First-principles data

According to WC, a (0 0 1)-oriented surface of B1 YBi (film thickness 12.5 Å) has an E_vac − EF of 4.08 eV. According to PBE+D3(BJ), a sheet of NbWS₄ (space group Cm) (1-layer) has an E_vac − EF of 5.88 eV. At the LDA level, the (11-20) surface of AlB2-type HfB2 (space group P6/mmm) (4.7 Å film) shows an E_vac − EF of 4.51 eV. In experiments on HfB2 (P6/mmm), the work function is 3.6 eV (298 K). According to LDA, a (112̄0)-oriented surface of CoNiCu₂Al₆ (space group P3m1) (film thickness 6.1 Å) has an E_vac − EF of 4.72 eV. According to r2SCAN, a (0 1 0)-oriented surface of W₂Mo (space group Cmmm) (film thickness 9.5 Å) has an E_vac − EF of 3.96 eV. At the PW91 level, a (0 1 0)-oriented surface of ordered W₀.₆Mo₀.₄ (space group Fmmm) (film thickness 4.5 Å) shows an E_vac − EF of 4.59 eV. According to PBEsol, a (0 0 1)-oriented surface of Ta₂TiC₃ (space group Immm) (film thickness 9.4 Å) has an E_vac − EF of 3.87 eV. At the WC level, the (110) surface of B2 AgSc (space group Pm-3m) (7.2 Å film) shows an E_vac − EF of 3.07 eV. At the PBE level, a (0 0 1)-oriented surface of B1 ZrC (film thickness 4.7 Å) shows an E_vac − EF of 3.12 eV. In the lab, ZrC (Fm-3m) shows a work function of 3.8 eV. At the PBEsol level, the (11-20) surface of HfWN2 (space group P-6m2) (8.8 Å film) shows an E_vac − EF of 4.27 eV. According to LDA, the (001) surface of Sc2AlN3 (space group I4/mmm) (19.5 Å film) has an E_vac − EF of 3.46 eV. According to PBEsol, a (0 1 0)-oriented surface of ordered TaAs₀.₅P₀.₅ (space group Imm2) (film thickness 6.8 Å) has an E_vac − EF of 4.83 eV. According to r2SCAN, a (0 1 0)-oriented surface of ordered Zr₀.₅Ti₀.₅Si (space group Pmc2₁) (film thickness 10.3 Å) has an E_vac − EF of 3.76 eV. At the PBE level, a (0 0 1)-oriented surface of bcc Mo (film thickness 7.9 Å) shows an E_vac − EF of 3.94 eV. Experiment gives it a work function of 4.5 eV (single crystal, (001) face, thermionic emission). At the PW91 level, a neutral Hf monovacancy in a sheet of HfNBr (24-atom supercell) (remark: doubtful) shows an E_vac − EF of 6.57 eV. At the PBEsol level, a (101̄0)-oriented surface of ZnGeN₂ (space group R3̄m) (film thickness 3.5 Å) shows an E_vac − EF of 5.18 eV.